Computed values

We ran PBEsol on rhombohedral CuIr₂Ba (R3m, #160) (-3.6% biaxial strain in the (0001) plane, other dimensions held) and found that its density of states within about 0.2 eV of the Fermi energy is 0.937 states/eV per atom, its average v_F is 2.820 10⁵ m/s, its total energy per atom referenced to zero strain is 74.57 meV per atom and its average in-plane stress (tensile positive) is -16.03 GPa.
When tetragonal InPd₅ (P4/mmm, #123) is calculated with HSE06, the density of states within about 0.2 eV of the Fermi energy is 0.709 states/eV per atom.
We ran r²SCAN+D3(BJ)-ATM on hexagonal GaV₄C₂P (P6̄m2, #187) and found that its density of states within about 0.2 eV of the Fermi energy is 0.492 states/eV per atom.
We ran r²SCAN on tetragonal InAlMg₆ (P4/mmm, #123) and found that its density of states within about 0.2 eV of the Fermi energy is 0.400 states/eV per atom.
When hexagonal Cu₂Eu₂SiGe (P6̄m2, #187) (on the lattice of Ca2Cu2SiGe) is calculated with PBEsol+SOC, the density of states within about 0.2 eV of the Fermi energy is 2.100 states/eV per atom, the max. atomic spin moment m_s is 6.337 Bohr magnetons and the magnitude of the largest atomic orbital magnetic moment is 0.575 Bohr magnetons.
When tetragonal Mo₂CrTa₃ (P4/mmm, #123) is calculated with PBEsol, the density of states within about 0.2 eV of the Fermi energy is 0.770 states/eV per atom, the Voigt–Reuss–Hill shear modulus is 76.20 GPa, the VRH-averaged elastic modulus E is 206.9 GPa, the stiffness matrix element C11 is 394.5 GPa, the stiffness matrix element C12 is 166.2 GPa and the stiffness matrix element C13 is 164.2 GPa.
We ran r²SCAN+D4 on tetragonal Cd₃BaTe₄ (P4/mmm, #123) (on the lattice of BaCa3Te4) and found that its density of states within about 0.2 eV of the Fermi energy is 0.401 states/eV per atom.
When Cr3N (P6322) (-4.5% biaxial strain in the (0001) plane, other dimensions held) is calculated with HSE12s, the density of states within about 0.2 eV of the Fermi energy is 0.571 states/eV per atom, the total energy per atom referenced to zero strain is 110.3 meV per atom and the average in-plane stress (tensile positive) is -45.68 GPa.
We ran optB86b-vdW on monoclinic W₂TiCN₂ (Cm, #8) and found that its density of states within about 0.2 eV of the Fermi energy is 0.111 states/eV per atom.
When cubic InV₃ (Pm3̄n, #223) is calculated with LDA, the density of states within about 0.2 eV of the Fermi energy is 1.999 states/eV per atom.
When orthorhombic InAg₂ (Cmcm, #63) is calculated with PBEsol, the density of states within about 0.2 eV of the Fermi energy is 0.273 states/eV per atom.
We ran r²SCAN on CoGaS (Pmn21) (on the lattice of IrGaS) and found that its density of states within about 0.2 eV of the Fermi energy is 0.484 states/eV per atom.